a-Ga-Zn-O (cation ratio Ga:Zn = 5:1), O atom (bonded to 3 Ga and 1 Zn at 1.83 to 2.44 Å), non-defective cell, melt-quench realization 3 / r²SCAN with semicore states (remark: such values missed their lab check; a learned potential made the glass) / ¹⁷O quadrupole coupling constant (C_Q): 4.27 MHz
amorphous InGaZnO_x (In/Ga/Zn molar ratio 5/1/6), O atom (bonded to 1 In and 3 Zn at 1.93 to 2.20 Å), non-defective cell, melt-quench realization 7 / r²SCAN with semicore states (remark: such values missed their lab check; a learned potential made the glass) / ¹⁷O quadrupole coupling constant (C_Q): 2.33 MHz
amorphous In-Ga-Zn oxide (In:Ga:Zn = 2:3:1), O atom (bonded to 3 In; 2.80 Å from the defect) at interstitial H (charge -1; as H on metal; nearest metals Ga at 1.6 Å, In at 2.0 Å, Zn at 3.0 Å, Ga at 3.1 Å and In at 3.5 Å) / HSE06 on r²SCAN geometries (remark: such values missed their lab check; a learned potential made the glass; usually not the lowest form at this charge; includes a lasting rearrangement of the glass) / ¹⁷O quadrupole coupling constant (C_Q): 4.57 MHz
a-In-Zn-O (cation ratio In:Zn = 1:2), O atom (bonded to 1 In and 3 Zn; 3.07 Å from the defect) at an O vacancy (charge +2; the missing O was bonded to 2 In and 2 Zn; nearest metals In at 2.4 Å, Zn at 2.5 Å, Zn at 2.7 Å, In at 2.8 Å and Zn at 2.9 Å) / HSE06 on r²SCAN geometries (remark: such values missed their lab check; a learned potential made the glass; includes a lasting rearrangement of the glass) / ¹⁷O quadrupole coupling constant (C_Q): -1.51 MHz
a-In-Zn-O (cation ratio In:Zn = 5:1), O atom (bonded to 3 In and 1 Zn at 2.07 to 2.33 Å), non-defective cell, melt-quench realization 3 / r²SCAN with semicore states (remark: such values missed their lab check; a learned potential made the glass) / ¹⁷O quadrupole coupling constant (C_Q): -1.96 MHz
amorphous In-Ga-Zn oxide (In:Ga:Zn = 5:1:3), O atom (bonded to 2 In and 2 Zn; 3.69 Å from the defect) at an O vacancy (charge 0; the missing O was bonded to 2 In and 2 Zn; nearest metals Zn at 1.6 Å, Zn at 1.7 Å, In at 2.0 Å, In at 2.3 Å and Ga at 3.3 Å) / HSE06 on r²SCAN geometries (remark: such values missed their lab check; a learned potential made the glass; the structure isn't a minimum in HSE06; the sign means little, as η is near 1) / ¹⁷O quadrupole coupling constant (C_Q): -1.30 MHz
Ga₂O₃ with an amorphous structure, O atom (bonded to 3 Ga; 2.99 Å from the defect) at an O vacancy holding two H (charge +2; as one H on metal and a hydroxyl; the missing O was bonded to 3 Ga; nearest metals Ga at 1.9 Å, Ga at 2.3 Å, Ga at 2.5 Å, Ga at 2.7 Å and Ga at 2.9 Å) / LAK on r²SCAN geometries (remark: such values missed their lab check; a learned potential made the glass) / ¹⁷O quadrupole coupling constant (C_Q): 5.53 MHz
a-In-Ga-O (cation ratio In:Ga = 1:5), O atom (bonded to 3 Ga; 3.73 Å from the defect) at an O vacancy (charge +2; the missing O was bonded to 3 Ga; nearest metals Ga at 2.1 Å, Ga at 2.4 Å, Ga at 3.0 Å, Ga at 3.1 Å and Ga at 3.6 Å) / HSE06 on r²SCAN geometries (remark: such values missed their lab check; a learned potential made the glass; includes a lasting rearrangement of the glass) / ¹⁷O quadrupole coupling constant (C_Q): 5.16 MHz
amorphous In-Ga-Zn oxide (In:Ga:Zn = 2:1:3), O atom (bonded to 2 In and 2 Zn; 2.84 Å from the defect) at an O vacancy holding two H (charge +2; as one H on metal and a hydroxyl; the missing O was bonded to 3 In and 1 Zn; nearest metals In at 2.1 Å, In at 2.1 Å, Zn at 2.5 Å, In at 2.6 Å and Zn at 3.2 Å) / HSE06 on r²SCAN geometries (remark: such values missed their lab check; a learned potential made the glass) / ¹⁷O quadrupole coupling constant (C_Q): 1.86 MHz
a-In-Ga-O (cation ratio In:Ga = 1:2), O atom (bonded to 2 In and 2 Ga at 2.00 to 2.39 Å), non-defective cell, melt-quench realization 4 / LAK on r²SCAN geometries (remark: such values missed their lab check; a learned potential made the glass) / ¹⁷O quadrupole coupling constant (C_Q): -1.94 MHz
a-In-Ga-O (cation ratio In:Ga = 1:1), O atom (neighbours Ga at 2.01 Å (which has 5 O), In at 2.12 Å (5 O), In at 2.16 Å (5 O), In at 2.32 Å (5 O); 2.4 Å from the defect) at an O vacancy (charge +2; the missing O was bonded to 1 In and 2 Ga; nearest metals Ga at 1.9 Å, Ga at 2.1 Å, In at 2.4 Å, In at 3.4 Å and In at 3.6 Å) / LAK on r²SCAN geometries (remark: such values missed their lab check; a learned potential made the glass) / ¹⁷O quadrupole coupling constant (C_Q): -1.60 MHz / EFG tensor asymmetry: 0.73
amorphous In-Ga-Zn oxide (In:Ga:Zn = 1:3:6), O atom (bonded to 1 In, 1 Ga and 2 Zn; 2.99 Å from the defect) at an O vacancy (charge 0; the missing O was bonded to 1 Ga and 2 Zn; nearest metals Zn at 1.3 Å, Ga at 1.6 Å, Ga at 2.8 Å, Zn at 2.9 Å and Zn at 3.4 Å) / r²SCAN (remark: such values missed their lab check; a learned potential made the glass) / ¹⁷O quadrupole coupling constant (C_Q): 1.65 MHz / EFG tensor asymmetry: 0.85